First-principles data

a-SiO₂ terminated by OH at an areal density of 4.1 nm⁻², band of the Hf-O stretch of OH bonded to Hf (one mode per cell) at the reacting site after the step (O)2HfCl2* + H2O → (O)2HfCl(OH)* + HCl (earlier: HfCl4 binds at O-H and loses Cl as HCl, then the grafted group loses Cl as HCl to another O-H), cell area 1.5 nm² by r2SCAN+rVV10 (remark: one small patch, and a learned potential made the glass; the product may have lower forms; less sure, as it couples to atoms that were held) → weight of the assigned motion in the band 79 %